Calculated properties

Formula & Space group & System & observed & Functional & Remark & Result \\
\hline
Fe11O16 & No. 115 & - & - & r2SCAN+U & - & site magnetic moment (max.) 3.90 μB; μ_0M_s 0.94 T; Fermi-level spin polarization magnitude 100 %; energy gain of the FM state over the most stable alternative spin configuration -169 meV per magnetic atom \\
C2HfN5Sc & No. 5 & - & - & r2SCAN+rVV10 & - & ΔH_f -1.03 eV per atom \\
Fe2GeO5 & No. 46 & - & - & DFT-HSE06 & - & magnetic moment per atom 0.00 μB per atom \\
silicon monosulfide & No. 53 & - & - & r2SCAN+rVV10 & - & V/N 22.5 Å³ per atom \\
GaNi5Ti6 & No. 2 & - & - & DFT-r2SCAN & - & V/N 13.8 Å³ per atom \\
BaO3Re & No. 58 & - & - & DFT-HSE06 & - & calculated minimum vertical gap between the valence and conduction bands 1.93 eV; crystal density 7.21 g/cc; energy relative to competing phases -41 meV/atom \\
Fe5Si3 & No. 141 & - & Fe5Si3 (D8_8 (Mn5Si3 type), P63/mcm): saturation moment per atom 0.606 μB (0 K) & DFT-r2SCAN & - & magnetic moment per atom 0.52 μB per atom \\
yttrium tetraboride & No. 127 & - & formation enthalpy -261.7 kJ/mol (UB4 type, 298 K, reaction calorimetry with Pt) & revTPSS & - & ΔH_f -0.65 eV per atom \\
Gd2O5Zn2 & No. 29 & - & - & DFT-r2SCAN & - & crystal density 7.21 g/cc; energy relative to competing phases 80 meV/atom; cohesion energy 5.51 eV per atom \\
CuScSiS4 & I-4 & - & - & DFT-r2SCAN & - & crystal density 2.85 g/cc; energy relative to competing phases 101 meV/atom; cohesion energy 4.57 eV per atom \\
Li2PtS3 & No. 162 & - & - & r2SCANh & - & calculated minimum vertical gap between the valence and conduction bands 1.93 eV; crystal density 5.21 g/cc; energy relative to competing phases 52 meV/atom \\
CaSc2Se6Si & No. 2 & - & - & r2SCAN+rVV10 & - & ΔH_f -1.55 eV per atom \\
scheelite-type SrMoO4 & I41/a & - & density 4.662 g/cm³ (scheelite) & DFT-r2SCAN & - & crystal density 4.69 g/cc; energy relative to competing phases -256 meV/atom; cohesion energy 5.90 eV per atom \\
Ga2O2Zn & No. 58 & - & - & DFT-HSE06 & - & calculated minimum vertical gap between the valence and conduction bands 0.38 eV \\
Ba3P3Ru & No. 64 & - & - & DFT-r2SCAN & the magnetic order is undecided & magnetic moment per atom 0.00 μB per atom \\
CoGa2O6Pt & No. 166 & - & - & r2SCAN+U & - & site magnetic moment (max.) 2.50 μB; μ_0M_s 0.00 T; energy gain of the FM state over the most stable alternative spin configuration -7 meV per magnetic atom \\
Ga2S6SiZn & No. 5 & - & - & r2SCAN+rVV10 & - & calculated electronic band gap 2.87 eV \\
Cu5Si2 & No. 72 & - & - & DFT-r2SCAN & - & crystal density 7.32 g/cc; energy relative to competing phases 34 meV/atom; cohesion energy 4.15 eV per atom; DOS at E_F 0.27 per eV per atom \\
Ga2Mo4Ti & No. 10 & - & - & DFT-r2SCAN & - & magnetic moment per atom 0.00 μB per atom \\
O7Sb2Zr2 & No. 138 & - & - & DFT-r2SCAN & - & ΔH_f -2.58 eV per atom \\
BiO6Ti2 & No. 162 & - & - & r2SCAN+rVV10 & - & magnetic moment per atom 0.00 μB per atom \\
manganese disilicide & No. 63 & - & MnSi2 (phase not stated): density 5.24 g/cm³ (286 K) & DFT-r2SCAN & - & crystal density 5.20 g/cc; cohesion energy 4.18 eV per atom; DOS at E_F 0.336 per eV per atom \\
N4NiTh5 (01-15) & No. 160 & ISPIN = 1 & - & DFT-r2SCAN & perhaps lowered by a distortion & γ_surf 1.08 J m⁻² \\
Co2PdPt & No. 187 & - & - & DFT-r2SCAN & - & rigidity modulus 81 GPa; modulus of elasticity 216 GPa \\